Simulation summary

crystal; system; theory; remark; C_Q(⁷⁵As) [MHz]; EFG asymmetry parameter η; spin density integrated over the atom's Voronoi cell [electrons]; p contribution to the site's PAW-sphere spin magnetisation [electrons]
gallium monoarsenide; W incorporated on the Ga sublattice, charge 0, spin 1/2, about D2d symmetry, nucleus: As with 4 Ga at 2.45 to 2.46 Å, 4.71 Å from the atom with the most spin, mean of 8 alike; HSE06; the ground state is unsure; -2.54; 0.31; 0.003; 0.001